Q: What does HSE give for TiTa5 (space group C2/m)?
A: The heat of formation is 0.0 eV atom⁻¹.

Q: What does r²SCAN give for KNaYScTe4 (space group P2/m) (remark: doubtful)?
A: The one-third of the trace of the high-frequency dielectric tensor is 6.719 and the directionally averaged long-wavelength refractive index is 2.592.

Q: What does GGA-PBEsol give for lithium hexafluorotantalate (LiTaF6) (space group Fm-3m)?
A: The wavenumber of the lowest-lying optical phonon at the Brillouin zone centre (negative if imaginary) is 13.19 1/cm, the one-third of the trace of the high-frequency dielectric tensor is 2.047, the directionally averaged long-wavelength refractive index is 1.431 and the extraordinary minus ordinary refractive index is 0.000.

Q: What does r²SCAN give for Ru5Pt (space group P-6m2)?
A: The bulk resistivity at room temperature is 11 micro-ohm cm.

Q: What does DD-PBE0 give for TeS2 (space group R-3m) (-3% biaxial strain in the (0001) plane) (remark: doubtful: the step to a band edge, which was taken from another method's bands, may not hold here)?
A: The computed electronic band gap is 1.0 eV.

Task: estimate the GGA-PBEsol result for V3Ag (space group Cmmm).
Answer: heat of formation 0.1 eV atom⁻¹

Q: What does HSE give for BaZrAs2O8 (space group C2/m)?
A: The average of the 6 shortest interatomic distances from the Zr site is 2.079 Å.

Q: What does DD-RSH-CAM give for BiGaO3 (space group R3c)?
A: The computed Eg (direct) is 5.155 eV.

Q: What does r²SCAN give for Au4Ag2ZnCd (space group I4/mmm) (+2% uniaxial strain along [110]) (remark: without LO-TO splitting)?
A: The maximum zone-center phonon frequency (no LO-TO splitting) is 157 1/cm.

Q: What does GGA-PBEsol give for WFe3Si2 (space group P4/mmm) (+1.5% uniaxial strain along [100])?
A: The volume per atom is 11 Å³/atom.

Task: estimate the HSE result for HgAl2SnBr4 (space group C2/m).
Answer: computed electronic band gap 0.0 eV

Q: What does GGA-PBEsol give for Mg2NbPd3 (space group P4/mmm) (-1% biaxial strain in the (100) plane)?
A: The computed electronic band gap is 0.0 eV.

Q: What does rev-vdW-DF2 give for In2Ga2S3Se (space group R3m) (remark: doubtful: it includes the strain energy of another functional's geometry)?
A: The heat of formation is -0.6 eV atom⁻¹.

Task: estimate the HSE result for CsAgBr2 (space group P4/mmm).
Answer: computed electronic band gap 2.4 eV

Task: estimate the GGA-PBEsol result for Ba4MgSe5 (space group R-3m).
Answer: computed Eg (direct) 2.109 eV

Q: What does r²SCAN give for CsK2Ag2H5 (space group C2/m) (on the lattice of CsK2Na2H5) (remark: without LO-TO splitting)?
A: The maximum zone-center phonon frequency (no LO-TO splitting) is 1334 1/cm.